Computed values

| Compound | Space group | Case | Theory | Remark | Result |
|---|---|---|---|---|---|
| Bi4S3Te3 | Cm | -1.5% biaxial strain in the (0001) plane | r2SCAN+D3(BJ) | - | atomic volume 29.8 Å³/atom |
| Mn₃Cr₃Ge₂ | R32 | - | r2SCAN | - | atomic volume 11.4 Å³/atom |
| CoNi₃Cu₃ | I4mm | - | N12 | doubtful: it includes the strain energy of another functional's geometry | formation enthalpy 0.06 eV per atom |
| ordered Mg₀.₅Zn₀.₂₅Hg₀.₂₅Te | Pmm2 | - | HSE06 | - | calculated electronic band gap 1.80 eV |